DFT results

When the V-N pair (V on Cu's site and interstitial N) in copper in Fm-3m (1.76 Å pair in a 108-site cell, 4 host atoms common to both first shells, N–Cu coordination number 5) is calculated with RPBE on rescaled r²SCAN geometries (remark: not checked against measurements), the binding energy (positive if they attract) is 1.471 eV.
We ran rev-vdW-DF2 on cyclic CCHCHCHCH adsorbed on Al-terminated Ni2Al3(10-11) and found that its shortest bond from adsorbate C to surface Al is 1.99 Å, its longest C-C bond length within the adsorbate is 1.45 Å and its longest C-H bond length within the adsorbate is 1.10 Å.
When the reaction Zr* + 4 F* + 3 H2O(g) → Zr vacancy + ZrF(OH)3(g) + 3 HF(g) at a top Zr atom (originally bonded to 6 F; already out on the surface, 6.4 Å from its lattice site) on fluorinated (-111) facet of m-ZrO2 carrying 18.0 F per square nanometre (reconstructed surface, 1.33 nm² cell) is calculated with RPBE//r²SCAN+rVV10 (remark: r2SCAN+rVV10 missed its lab check on which materials etch; the surface has many rebuilt forms, and lower ones may exist; the surface is metastable, as it has a lower form), the overall reaction energy per atom removed is 2.70 eV.
When adsorbed (CH3)2NNH2 on Ru(0001) with preadsorbed CH2CHCH2 at 2.9 per nm² (1.02 nm² surface supercell) is calculated with r²SCAN+rVV10//rev-vdW-DF2 (remark: the same calculation in rev-vdW-DF2 missed its lab check on clean surfaces), the adsorption energy (negative if bound) is -1.32 eV and the change in adsorption energy from the clean surface (positive if weaker) is 0.75 eV.
When the band of the scissor of SiH2 bonded to two Si (mixed with the antisymmetric deformation of SiH3 bonded to Si; one mode per cell) at the reacting site after the step Si2H6(g) → Si2H5* + H* (at the two atoms of one dimer (bare Si and bare Si)) on clean Si0.5Ge0.5(001)-2×1 (2.5 nm² cell) is calculated with DFT-PBEsol (remark: not checked against measurements; the product may have lower forms; rough, from few k-points), the infrared intensity (per cell, summed over both in-plane directions) is 2.1 km/mol.
We ran r²SCAN+rVV10 on rescaled r²SCAN geometries on B trapped at a vacancy in Zr in P63/mmc (B next to 6 Zr, including the vacancy's formation, B taken from α-rhombohedral B) (remark: not checked against measurements; a site further from the vacancy may bind it more) and found that its solution energy (without zero-point energy) is 1.82 eV.
When the reaction Ir(MeCp)(cod)* → Ir(MeCp)* + cod* on Ir(211) precovered with 7.7 NH per nm² (1.82 nm² cell, cod: 1,5-cyclooctadiene) is calculated with harmonic transition-state theory on RPBE//rev-vdW-DF2 (remark: DFT didn't follow the whole path; may be too fast, as any rise to the separated fragments isn't counted; the reactant is unbound in this method, so this means little), the log10 of the forward rate constant in s⁻¹ (200 °C) is -8.8, the log10 of the forward rate constant in s⁻¹ (300 °C) is -4.9 and the log10 of the forward rate constant in s⁻¹ (400 °C) is -2.1.
We ran B3LYP-D4/C-PCM on the second intermediate in the aqueous cleavage of the Si-C bond of SiF3-CF3 (a cluster model of a low-k film, as made or after a plasma) by HF2⁻ (3 further explicit waters, etchant at 1 mol/L, associative path; at this point: adduct) and found that its Si-C distance (bond to the leaving group) is 2.001 Å.
We ran PBEsol on r²SCAN geometries on Pt on Ru's site in amorphous Ru72B28 (mean over sites) (remark: not checked against measurements; a learned potential made the glass; some hops differ from the host atom's; sites were chosen for an easy hop of the host's atom) and found that its binding energy to a neighbouring Ru vacancy (positive if they attract) is 0.30 eV.
We ran hybrid DFT (HSE06) on interstitial Ag in β-Si3N4 in P63/m (charge -2, spin 1/2, about Cs symmetry, nucleus: Si with 4 N at 1.69 to 1.75 Å, 3.2 Å from the atom with the most spin, mean of 2 alike) (remark: this charge is never the stable one; the isotropic part lacks core polarization) and found that its isotropic ²⁹Si hyperfine coupling a is -33.4 MHz and its axial ²⁹Si hyperfine coupling b (A∥ = a + 2b) is -1.97 MHz.
When La/W co-substituted ZrO2 (monoclinic, P21/c) with cation fractions of 12.5% and 6.25%, respectively (stress-free, Zr26La4W2O64 SQS supercell, one configuration) is calculated with r²SCAN+rVV10 (remark: not checked against measurements; the monoclinic phase is strongly distorted), the shortest edge of the pseudocubic cell is 5.173 Å, the middle edge of the pseudocubic cell is 5.221 Å and the longest edge of the pseudocubic cell is 5.466 Å.
We ran RPBE//rev-vdW-DF2 on the reaction Ru(tmm)(CO)3* → Ru(tmm)(CO)2* + CO* on Al-terminated RuAl(100) precovered with 6.2 CH3 per nm² (1.61 nm² cell, tmm: trimethylenemethane) (remark: DFT didn't follow the whole path; the reactant is unbound in this method, so this means little) and found that its activation barrier from the adsorbed reactant is 3.38 eV.